Calculated properties

Formula & System & Theory & Remark & Lower limit of log10 of the uptake rate on TiN(100) over that on SiO2 (250 °C) & Lower limit of log10 of the uptake rate on TiN(100) over that on SiO2 (350 °C) & Upper limit of log10 of the uptake rate on TiN(100) over that on SiO2 (250 °C) & Upper limit of log10 of the uptake rate on TiN(100) over that on SiO2 (350 °C) \\
\hline
bare TiN(100) versus amorphous SiO$_{2}$ with 4.1 OH per nm² & initial uptake of tricarbonyl(trimethylenemethane)ruthenium after the inhibitor pyridine (100 Pa; a layer with a one-molecule gap in each cell wherever it stays), precursor at 10 Pa & transition-state theory on r2SCAN+rVV10 (no better than guessing on published processes) & this method missed its lab check on sticking probabilities; first steps on ideal surfaces, not a film's selectivity; one patch of a glass that a learned potential made; the limits are for a further step that takes 1 s or no time; the reference surface relaxed to a lower form; the slab has a lower form; this approach missed its lab check on selectivity; uptake on TiN(100) may be too low & -13.5 & -13.2 & -12.0 & -7.6 \\